Simulation summary

At the DFT-r2SCAN level, LaWON2 (space group P21/c) shows an electron occupation of the 2p subshell per oxygen atom of 4.9, an O 2p-band center vs. EF (occupied states) of -5.33 eV, an electron occupation of the 2p subshell per nitrogen atom of 4.0 and a N 2p-band center vs. EF (occupied states) of -4.54 eV.
At the DFT-r2SCAN level, NaTlBaO3 (space group C2/c) shows an electron occupation of the 6s subshell per thallium atom of 0.9, a centroid of the occupied Tl 6s PDOS (E_VBM = 0) of -5.07 eV, an electron occupation of the 6p subshell per thallium atom of 0.8, a centroid of the occupied Tl 6p PDOS (E_VBM = 0) of -2.41 eV, an electron occupation of the 5p subshell per barium atom of 5.9 and a centroid of the occupied Ba 5p PDOS (E_VBM = 0) of -11.18 eV.
At the DFT-r2SCAN level, FeRu4Ga3 (space group P4/mmm) shows an electron occupation of the 3d subshell per iron atom of 6.4, a Fe 3d-band center vs. EF (occupied states) of -3.58 eV, an electron occupation of the 4d subshell per ruthenium atom of 7.5, a Ru 4d-band center vs. EF (occupied states) of -2.30 eV, an electron occupation of the 4s subshell per gallium atom of 1.0 and a Ga 4s-band center vs. EF (occupied states) of -7.52 eV.
At the DFT-r2SCAN level, V4CNS2 (space group P-3m1) shows an electron occupation of the 3p subshell per sulfur atom of 4.6 and a S 3p-band center vs. EF (occupied states) of -5.13 eV.
According to r2SCAN+rVV10, SrCaNiZn (space group R3m) has an electron occupation of the 3d subshell per nickel atom of 9.2, a Ni 3d-band center vs. EF (occupied states) of -1.56 eV, an electron occupation of the 3d subshell per zinc atom of 10 and a Zn 3d-band center vs. EF (occupied states) of -7.39 eV.
According to DFT-r2SCAN, Mn3Pd3Pt2 (space group Cmmm) has an electron occupation of the 3d subshell per manganese atom of 5.4, a Mn 3d-band center vs. EF (occupied states) of -3.08 eV, an electron occupation of the 4d subshell per palladium atom of 9.4, a Pd 4d-band center vs. EF (occupied states) of -2.90 eV, an electron occupation of the 5d subshell per platinum atom of 9.1 and a Pt 5d-band center vs. EF (occupied states) of -3.10 eV.
At the r2SCAN+rVV10 level, Tl3SmSb2Se6 (space group C2/m) shows an electron occupation of the 6s subshell per thallium atom of 1.9, a centroid of the occupied Tl 6s PDOS (E_VBM = 0) of -4.68 eV, an electron occupation of the 6p subshell per thallium atom of 1.0, an electron occupation of the 5d subshell per samarium atom of 1.8, an electron occupation of the 5s subshell per antimony atom of 1.9 and a centroid of the occupied Sb 5s PDOS (E_VBM = 0) of -8.15 eV.
At the DFT-r2SCAN level, Nd2SiO4Se (space group Pbcm) shows an electron occupation of the 5d subshell per neodymium atom of 1.3, a centroid of the occupied Nd 5d PDOS (E_VBM = 0) of -4.31 eV, an electron occupation of the 3p subshell per silicon atom of 0.9, a centroid of the occupied Si 3p PDOS (E_VBM = 0) of -6.37 eV, an electron occupation of the 2p subshell per oxygen atom of 5.0 and a centroid of the occupied O 2p PDOS (E_VBM = 0) of -4.76 eV.
According to r2SCAN+rVV10, Rb2MgGeCl6 (space group Fm-3m) has an electron occupation of the 4p subshell per rubidium atom of 6.0, a centroid of the occupied Rb 4p PDOS (E_VBM = 0) of -9.62 eV, an electron occupation of the 4s subshell per germanium atom of 1.9, a centroid of the occupied Ge 4s PDOS (E_VBM = 0) of -5.42 eV, an electron occupation of the 4p subshell per germanium atom of 1.5 and an electron occupation of the 3p subshell per chlorine atom of 5.6.
According to DFT-r2SCAN, Ca2Pd4AlSn3 (space group P-4m2) has an electron occupation of the 4d subshell per palladium atom of 9.4, a Pd 4d-band center vs. EF (occupied states) of -3.43 eV, an electron occupation of the 3p subshell per aluminum atom of 2.3, an Al 3p-band center vs. EF (occupied states) of -2.95 eV, an electron occupation of the 5s subshell per tin atom of 1.5 and a Sn 5s-band center vs. EF (occupied states) of -7.71 eV.
At the DFT-r2SCAN level, Ag8Se2S (space group Cm) shows an electron occupation of the 4d subshell per silver atom of 9.8, a centroid of the occupied Ag 4d PDOS (E_VBM = 0) of -4.40 eV, an electron occupation of the 4p subshell per selenium atom of 4.8, a centroid of the occupied Se 4p PDOS (E_VBM = 0) of -3.31 eV, an electron occupation of the 3p subshell per sulfur atom of 4.9 and a centroid of the occupied S 3p PDOS (E_VBM = 0) of -3.39 eV.
At the r2SCAN+rVV10 level, C14H16Cl2N2O6 (space group P-1) shows an electron occupation of the 2p subshell per carbon atom of 2.5, a centroid of the occupied C 2p PDOS (E_VBM = 0) of -5.37 eV, an electron occupation of the 1s subshell per hydrogen atom of 0.6, a centroid of the occupied H 1s PDOS (E_VBM = 0) of -5.68 eV, an electron occupation of the 2p subshell per oxygen atom of 4.6 and a centroid of the occupied O 2p PDOS (E_VBM = 0) of -4.09 eV.
At the r2SCAN+rVV10 level, PbWO4I (space group C2/m) shows an electron occupation of the 6s subshell per lead atom of 1.9, a centroid of the occupied Pb 6s PDOS (E_VBM = 0) of -5.17 eV, an electron occupation of the 6p subshell per lead atom of 0.8, a centroid of the occupied Pb 6p PDOS (E_VBM = 0) of -3.77 eV, an electron occupation of the 5d subshell per tungsten atom of 3.2 and a centroid of the occupied W 5d PDOS (E_VBM = 0) of -4.13 eV.
At the DFT-r2SCAN level, Ra2YbSnO6 (space group Fm-3m) shows an electron occupation of the 5p subshell per tin atom of 0.9, a Sn 5p-band center vs. EF (occupied states) of -3.41 eV, an electron occupation of the 2p subshell per oxygen atom of 5.1 and an O 2p-band center vs. EF (occupied states) of -1.51 eV.
According to DFT-r2SCAN, Ca3Ni2Ga2 (space group Pbcm) has an electron occupation of the 3d subshell per nickel atom of 9.0, a Ni 3d-band center vs. EF (occupied states) of -1.57 eV, an electron occupation of the 4s subshell per gallium atom of 1.5, a Ga 4s-band center vs. EF (occupied states) of -6.27 eV, an electron occupation of the 4p subshell per gallium atom of 3.1 and a Ga 4p-band center vs. EF (occupied states) of -1.86 eV.
According to DFT-r2SCAN, Y2Pd4GaGe3 (space group P-4m2) has an electron occupation of the 4d subshell per yttrium atom of 2.0, an Y 4d-band center vs. EF (occupied states) of -2.43 eV, an electron occupation of the 4d subshell per palladium atom of 9.2, a Pd 4d-band center vs. EF (occupied states) of -3.80 eV, an electron occupation of the 4s subshell per gallium atom of 1.1 and a Ga 4s-band center vs. EF (occupied states) of -6.89 eV.